DFT results

* BaH2TeO2F4 (space group Pmn21): SevenNet-0 (machine-learned potential) G_Hill 17.65 GPa, Young's modulus (Voigt–Reuss–Hill average) 45.63 GPa, isotropic Poisson ratio (VRH) 0.293, longitudinal acoustic velocity (polycrystalline average) 3.697 km/s, S-wave velocity of the polycrystalline material 2.001 km/s, Debye temperature from elastic constants 275.0 K
* cubic CuCoTi2 (space group Fm-3m, No. 225), (110) facet, 4.2 Å film: HSE (remark: doubtful: it includes the strain energy of another functional's geometry) surface energy per unit area 1.7 J m-2
* V2CdCl6 (space group C2/m), sheet, 1 layer: rVV10 (remark: not the ground state) cleaving energy 0.3 J m-2
* Sc2GaAl3N6 (space group P4mm), Ca substituting for Sc (site 1 of 2), 1 in 8: DFT-LDA computed max. energy gap near E_F 0.577 eV, computed occupied-unoccupied gap 0.000 eV
* cubic CuTi3 (space group Pm-3n, No. 223): HSE DOS near E_F (about ±0.4 eV) 0.746 states/eV per atom
* triclinic ZrMn2Se4 (space group P-1, No. 2): r²SCAN net magnetic moment μ 1.4 μB per atom
* trigonal IrLiCs2Br6 (space group P-3m1, No. 164): r²SCAN computed minimum direct band gap 2.070 eV
* orthorhombic IrZr (space group Cmcm, No. 63): r2SCAN+SOC DOS near E_F (about ±0.2 eV) 0.368 states/eV per atom